Calculated properties

Formula; Symmetry; Theory; Energy of formation [eV/atom]
Ca₈Si₁₉O₄₀F₁₂; P2, monoclinic; DFT-r2SCAN; -3.29
antiperovskite Ca3BiN; Pm-3m; DFT-r2SCAN; -1.22
LaBiSe; P4/nmm, tetragonal; DFT-r2SCAN; -1.66
ordered Hf₀.₅Zr₁.₅Sb; P4̄m2, tetragonal; DFT-PBEsol; -0.66
ordered Cs₀.₅Na₀.₅BeCl₃; C2/c, monoclinic; r2SCAN+rVV10; -1.94
BaAl₂F₈; I4/mmm, tetragonal; DFT-r2SCAN; -3.96
A15 Nb3Ga; Pm-3n; DFT-r2SCAN; -0.24
ordered Cs₂Mg₀.₅Zn₀.₅O₂; I222, orthorhombic; DFT-r2SCAN; -1.60
ScRh₂Al; Fm3̄m, cubic; DFT-r2SCAN; -1.16
PbHgSiTe₄; I4̄, tetragonal; r2SCAN+rVV10; -0.17
ScVIr₅P₂; P4/mmm, tetragonal; DFT-PBEsol; -0.74
FeNiGe; P6₃/mmc, hexagonal; DFT-r2SCAN; -0.13
CsAu₂Cd₂; I4/mmm, tetragonal; r2SCAN+rVV10; -0.20
NaSrAg₂As₂; P3̄m1, trigonal; DFT-r2SCAN; -0.58
Li₂Zr₂P₃; R3̄m, rhombohedral; DFT-r2SCAN; -1.22
Sr2ZrTiO6; P21/c; DFT-r2SCAN; -3.51